Computed values

Task: estimate the r2SCAN on r2SCAN+rVV10 geometries result for a Si atom (bonded to 3 H and Cl, and to O of the surface) of intact adsorbed SiH3Cl on amorphous Al2O3 with a surface OH density of 7.2 nm⁻² (adsorbed at a surface density of 0.90 × 10¹⁴ per cm²) (remark: one small patch, and a learned potential made the glass; the surface is metastable, as it has a lower form; a bond of the surface opens).
Answer: ground-state Bader charge of Si 2.73 e, Q_Bader of Si (final state, incl. core-hole charge) 1.97 e and change in adsorbate Bader electron population from the ground state to the core-hole state (overestimates electron transfer) 0.23

Q: What does r2SCAN give for a Ta interstitial in 4H-silicon carbide (4H polytype, charge +1, atom: Si with 3 C at 1.76 to 1.92 Å and 1 Ta at 2.26 Å, 2.3 Å from the defect)?
A: The ground-state Bader charge of Si is 2.31 e.

Task: estimate the r2SCAN on r2SCAN+rVV10 geometries result for a surface Si atom (bonded to 3 O, and to O of the adsorbate; 1.0 Å below the adsorbate-free surface's top heavy atom) beside reacted acetic acid (split into C2H3O2 (on Si) and H (on O)) on dried a-SiO2 slab with a free OH coverage of 1.4 nm⁻² and strained Si exposed at the surface (adsorbed at a surface density of 0.69 × 10¹⁴ per cm²) (remark: one small patch, and a learned potential made the glass; the surface is metastable, as it has a lower form; other products may be lower).
Answer: ground-state Bader charge of Si 3.22 e and Q_Bader of Si (final state, incl. core-hole charge) 3.45 e

Task: estimate the r2SCAN on r2SCAN+rVV10 geometries result for a surface Si atom (bonded to 4 Ni and Si, and to Cl of the adsorbate; 0.1 Å above the adsorbate-free surface's top heavy atom; one of 3 alike) beside reacted MoCl5 (split into Cl4Mo (on Ni and Si) and Cl (on Si)) on pristine NiSi(010) in the Pnma setting with b as the smallest lattice parameter (adsorbed at a surface density of 0.89 × 10¹⁴ per cm²) (remark: the thin slab distorts; the surface is metastable, as it has a lower form; other products may be lower).
Answer: ground-state Bader charge of Si 0.67 e, Q_Bader of Si (final state, incl. core-hole charge) -0.11 e and max–min spread in initial-state Si 2p3/2 chemical shifts among like atoms 0.11 eV

Task: estimate the r2SCAN on r2SCAN+rVV10 geometries result for a Si atom (bonded to 2 H and N, and to 2 Mo of the surface; one of 2 alike) of intact adsorbed trisilylamine on bare Mo(110) (coverage 0.89 per nm²) (remark: partly dissociated, with a bond stretched by over 18%; at best metastable, as a reacted form is lower).
Answer: ground-state Bader charge of Si 1.98 e, Q_Bader of Si (final state, incl. core-hole charge) 1.06 e and change in adsorbate Bader electron population from the ground state to the core-hole state (overestimates electron transfer) 1.23

Task: estimate the r2SCAN on r2SCAN+rVV10 geometries result for a surface Si atom (bonded to 2 Si and 4 Ti, and to Pt of the adsorbate; level with the adsorbate-free surface's top heavy atom; one of 2 alike) beside reacted Pt(MeCp)Me3 (split into C3H9Pt (on Si and Ti) and C6H7 (on Ti)) on bare C54-phase TiSi2(001) (adsorbed at a surface density of 0.64 × 10¹⁴ per cm²) (remark: the thin slab distorts; the surface is metastable, as it has a lower form; other products may be lower).
Answer: ground-state Bader charge of Si -0.23 e, Q_Bader of Si (final state, incl. core-hole charge) -0.89 e and max–min spread in initial-state Si 2p3/2 chemical shifts among like atoms 0.26 eV

Task: estimate the r2SCAN on r2SCAN+rVV10 geometries result for a surface Si atom (bonded to 3 Si, and to Al of the adsorbate; 0.4 Å below the adsorbate-free surface's top heavy atom) beside intact adsorbed AlMeCl2 on bare Si(100), with buckled dimers (p(2×2)) (coverage 0.85 per nm²) (remark: at best metastable, as a reacted form is lower).
Answer: ground-state Bader charge of Si -0.42 e and Q_Bader of Si (final state, incl. core-hole charge) -1.58 e

Task: estimate the r2SCAN on r2SCAN+rVV10 geometries result for a surface Si atom (bonded to 3 Co, and to N of the adsorbate; 0.2 Å above the adsorbate-free surface's top heavy atom) beside intact adsorbed Co(CO)3(NO) on (111)-oriented CoSi2 with a bare surface ending in the atomic planes Si, Co, Si (adsorbed at a surface density of 0.91 × 10¹⁴ per cm²) (remark: at best metastable, as a reacted form is lower).
Answer: ground-state Bader charge of Si 0.99 e and Q_Bader of Si (final state, incl. core-hole charge) 0.25 e

Task: estimate the r2SCAN result for Si on Nb's site in NbN [P-6m2].
Answer: Bader charge on Si 1.19 e, local magnetic moment on Si 0.0 μ_B, relaxation volume ΔV_rel -1.2 Å3 and shortest silicon-nitrogen distance 1.97 Å

Task: estimate the r2SCAN on r2SCAN+rVV10 geometries result for a Si atom (in C4H12NSi; bonded to 2 C and N, and to N of the surface) of reacted SiMe3(NMe2) (split into C4H12NSi (on Ga and N) and CH3 (on Ga)) on bare GaN (10-10) substrate (adsorbed at a surface density of 1.01 × 10¹⁴ per cm²) (remark: other products may be lower).
Answer: ground-state Bader charge of Si 2.88 e, Q_Bader of Si (final state, incl. core-hole charge) 2.24 e and change in adsorbate Bader electron population from the ground state to the core-hole state (overestimates electron transfer) 0.40

Q: What does r2SCAN give for Si-site Ir in β-silicon nitride (defect charge of +1)?
A: The Si Bader charge (mean of 3 atoms, 3.1 Å from defect centre) is 3.09 e, the N Bader charge (mean of 2 atoms, 3.3 Å from defect centre) is -2.31 e, the Si Bader charge (mean of 2 atoms, 3.3 Å from defect centre) is 3.08 e and the Si Bader charge (mean of 2 atoms, 3.6 Å from defect centre) is 3.08 e.

Q: What does r2SCAN on r2SCAN+rVV10 geometries give for a Si atom (bonded to H and 3 N) of intact adsorbed SiH(NMe2)3 on bare AlN(10-10) (coverage 1.08 per nm²) (remark: at best metastable, as a reacted form is lower)?
A: The ground-state Bader charge of Si is 2.92 e, the Q_Bader of Si (final state, incl. core-hole charge) is 2.56 e and the change in adsorbate Bader electron population from the ground state to the core-hole state (overestimates electron transfer) is 0.17.

Task: estimate the r2SCAN on r2SCAN+rVV10 geometries result for a Si atom (bonded to N and 3 C) of intact adsorbed SiMe3(NMe2) on hydroxylated (-111) face of monoclinic-phase ZrO2 bearing 4.5 bridging OH groups per square nanometer (adsorbed at a surface density of 0.75 × 10¹⁴ per cm²) (remark: a bond of the surface opens).
Answer: ground-state Bader charge of Si 2.85 e, Q_Bader of Si (final state, incl. core-hole charge) 2.04 e and change in adsorbate Bader electron population from the ground state to the core-hole state (overestimates electron transfer) 0.11

Q: What does r2SCAN on r2SCAN+rVV10 geometries give for a Si atom (bonded to 3 H and N; one of 2 alike) of intact adsorbed trisilylamine on hydroxylated (-111) surface of monoclinic HfO2 with 2.3 terminal and 2.3 bridging OH groups per nm² (adsorbed at a surface density of 0.76 × 10¹⁴ per cm²)?
A: The ground-state Bader charge of Si is 2.71 e, the Q_Bader of Si (final state, incl. core-hole charge) is 2.02 e, the change in adsorbate Bader electron population from the ground state to the core-hole state (overestimates electron transfer) is 0.17 and the max–min spread in initial-state Si 2p3/2 chemical shifts among like atoms is 0.27 eV.

Task: estimate the r2SCAN on r2SCAN+rVV10 geometries result for a surface Si atom (bonded to Si and Ge, and to 2 O of the adsorbate; 0.1 Å above the adsorbate-free surface's top heavy atom) beside reacted H2O2 (split into 2 × OH (on Si)) on (2×1)-reconstructed Si0.5Ge0.5(100) with each dimer atom capped by a single H (adsorbed at a surface density of 0.82 × 10¹⁴ per cm²) (remark: one random arrangement of the alloy; other products may be lower).
Answer: ground-state Bader charge of Si 1.84 e and Q_Bader of Si (final state, incl. core-hole charge) 1.17 e

Q: What does r2SCAN on r2SCAN+rVV10 geometries give for a Si atom (in H4NSi3; bonded to H and N, and to O and Ir of the surface) of reacted trisilylamine (split into H4NSi3 (on Ir and O) and 5 × H (on Ir)) on Ir(111)-(2×2) with 0.25 ML of O in fcc sites (adsorbed at a surface density of 0.98 × 10¹⁴ per cm²) (remark: other products may be lower)?
A: The ground-state Bader charge of Si is 2.73 e, the Q_Bader of Si (final state, incl. core-hole charge) is 2.06 e and the change in adsorbate Bader electron population from the ground state to the core-hole state (overestimates electron transfer) is 1.33.